First-principles data

Sr4CaSnS6 (C2/m) / r2SCAN / median optical excitation energy: 5.582 eV
CO2 (R-3m), at 1.5 GPa / r²SCAN+D3(BJ) / median optical excitation energy: 10.10 eV
CsAgCdSe2 (I-4m2) / G0W0+BSE / median optical excitation energy: 5.476 eV
KMgIrCl6 (P312), on the lattice of RbMgIrCl6 / PBEsol / median optical excitation energy: 8.531 eV
Cd5S4Se (I4/m), -2% uniaxial strain along [001] / mBJ / median optical excitation energy: 5.574 eV
N (C2221), at 2 GPa / MS1 / median optical excitation energy: 11.76 eV
Y2ScInO6 (R-3) / MN15-L / median optical excitation energy: 9.339 eV
K2SBr3F3 (Fmm2) / r2SCAN / median optical excitation energy: 4.371 eV
ordered ZnSe0.125Te0.875 (Pmm2), under +2.4% shear between [100] and [001] / PBEsol / median optical excitation energy: 4.455 eV / strain-induced change in total energy: 1.614 meV per atom / σ_shear: 0.798 GPa
Pb3CdSe4 (Amm2), at 3 GPa / GW (G₀W₀@HSE06) / median optical excitation energy: 3.365 eV
K6OSe2 (P-3m1), +4.5% shear strain between [1-100] and [0001] / PBEsol / median optical excitation energy: 5.378 eV / strain-induced change in total energy: 2.214 meV per atom / σ_shear: 0.549 GPa
LiAg2Cl3 (Fmmm) / PBEsol (remark: doubtful: it relaxed to a cell whose proportions differ from the given one's by over 8%) / median optical excitation energy: 7.484 eV